Simulation summary

gallium aluminum arsenide (GaAl2As3) (space group C2/m), As(Ga)^0 defect, simulation box of 30 atoms by DFT-PBEsol => DOS near E_F (about ±0.4 eV) 0.415 states/eV per atom